Computed values

Al4Hg (Cmcm) was studied in r2SCAN, where its energy of formation equals 0.03 eV/atom.